Calculations on ZrTi3Ge4Si4 (space group C2) (-0.5% uniaxial strain along [001]) with r2SCAN yield a longest Ti bond length in the first coordination shell of 3.327 Å and a ⟨ε<sub>⊥</sub>⟩ of 0.124 %.

With PBE, we obtain for V2WMoSe8 (space group P-6m2) a density of electronic states g(E) within roughly 0.4 eV on either side of the Fermi level of 0.249 states/eV per atom, a spin polarization P close to the Fermi level of -21.70 % and a largest atomic spin magnetic moment of 1.223 Bohr magnetons.

With PET-OMat-S (machine-learned potential), we obtain for Mn<sub>4</sub>CoPtNi<sub>2</sub> (space group P4mm, No. 99) a bulk modulus K of 160 GPa.

With r2SCAN, we obtain for TiV<sub>3</sub>O<sub>8</sub> (space group Cm, No. 8) a unit-cell edge length a of 12.03 Å, a b-axis length of 3.708 Å, a unit-cell parameter c of 6.435 Å, a crystallographic density D<sub>x</sub> of 3.973 g/cm³, a mean nearest-neighbor separation of 1.816 Å and a ∠(a, c) of the conventional cell of 106.8 °.